First-principles data

According to rev-vdW-DF2, CH2CHC adsorbed on Al/Cu-terminated θ-CuAl2(101) has an adsorbate net charge from Bader charge analysis of -2.03 e, a work function change upon adsorption at one adsorbate per 1.41 nm² of -0.17 eV and an upper end of the adsorbate's harmonic vibrational spectrum of 3015 cm-1.
At the rev-vdW-DF2 level, Sc(Me-amd)Cp2 adsorbed on Al/Sc-terminated Al3Sc(111) precovered with 2.0 Me-amd per nm² (2.03 nm² cell, Me-amd: N,N'-dimethylacetamidinate) shows an adsorbate net charge from Bader charge analysis of -0.04 e, a ΔΦ (after minus before adsorption) of -0.31 eV and an upper end of the adsorbate's harmonic vibrational spectrum of 3144 cm-1.
According to rev-vdW-DF2, HCl adsorbed on the mixed aluminum/cobalt-terminated (110) face of CoAl already covered with 7.7 chlorine atoms per square nanometer (simulation cell of 0.91 nm² in the surface plane) has an adsorbate net charge from Bader charge analysis of -0.01 e, a ΔΦ (after minus before adsorption) of 0.21 eV and an upper end of the adsorbate's harmonic vibrational spectrum of 2736 cm-1.
At the rev-vdW-DF2 level, HCl adsorbed on Cl-precovered Ru(0001) with 5.9 Cl atoms per nm² (simulation cell of 1.02 nm² in the surface plane) shows an adsorbate net charge from Bader charge analysis of 0.05 e, a ΔΦ (after minus before adsorption) of -0.17 eV and an upper end of the adsorbate's harmonic vibrational spectrum of 2294 cm-1.
At the r2SCAN+rVV10 level, pyridine molecule adsorbed on bare Nb(110) (molecularly adsorbed at 0.81 per nm²) shows a Q_Bader(adsorbate), net of -1.83 e and a change in surface work function due to the adsorbate of -0.66 eV.
According to r2SCAN+rVV10, aniline adsorbed on β-Si3N4(0001) with 6.0 Cl and 6.0 NH per nm² (molecularly adsorbed at 0.67 per nm²) has a Q_Bader(adsorbate), net of 0.02 e and a vacuum-level change caused by the adsorbate of 0.24 eV.
At the rev-vdW-DF2 level, SiH2Cl adsorbed on Ru/Si-terminated CsCl-type RuSi(110) precovered with 16.5 Ru per nm² (simulation cell of 0.97 nm² in the surface plane) (remark: the program warned about an electronic state; an adsorbed state may be short-lived) shows an adsorbate net charge from Bader charge analysis of 0.17 e, a ΔΦ (after minus before adsorption) of -0.20 eV and an upper end of the adsorbate's harmonic vibrational spectrum of 2121 cm-1.
At the rev-vdW-DF2 level, N2H4 on the (110) surface of molybdenum precovered with 12.5 CO species per nm² (simulation cell of 1.12 nm² in the surface plane) shows an adsorbate net charge from Bader charge analysis of 0.25 e, a ΔΦ (after minus before adsorption) of -0.24 eV and an upper end of the adsorbate's harmonic vibrational spectrum of 3328 cm-1.
According to rev-vdW-DF2, CH2C(O)CHCCH adsorbate on NiAl(100), Al-terminated has an adsorbate net charge from Bader charge analysis of -3.38 e, a work function change upon adsorption at one adsorbate per 1.0 nm² of -0.27 eV and an upper end of the adsorbate's harmonic vibrational spectrum of 3075 cm-1.
According to r2SCAN+rVV10, Hf(NMe2)4 adsorbed on AlN(0001), with OH on three in four of the top Al atoms and H2O on the rest (coverage 1.00 per nm², intact) (remark: the slab has an unscreened polarization field; the surface is metastable, as it has a lower form; at best metastable, as a reacted form is lower in r2SCAN+rVV10) has a Q_Bader(adsorbate), net of 0.12 e and a vacuum-level change caused by the adsorbate of -0.15 eV.
At the r2SCAN+rVV10 level, Ti(NMe2)4 adsorbed on hydroxylated rutile SnO2(110), with 4.7 terminal OH and 4.7 bridging OH per nm² (coverage 0.78 per nm², intact) (remark: the gap nearly closes, so it's sensitive to the cell and method; at best metastable, as a reacted form is lower in r2SCAN+rVV10) shows a Q_Bader(adsorbate), net of 0.15 e and a vacuum-level change caused by the adsorbate of -0.64 eV.
According to rev-vdW-DF2, SiH2I adsorbed on the mixed nickel/silicon-terminated (111) face of NiSi already covered with 5.2 iodine atoms per square nanometer (simulation cell of 1.16 nm² in the surface plane) (remark: an adsorbed state may be short-lived) has an adsorbate net charge from Bader charge analysis of -0.07 e, a ΔΦ (after minus before adsorption) of -0.07 eV and an upper end of the adsorbate's harmonic vibrational spectrum of 2166 cm-1.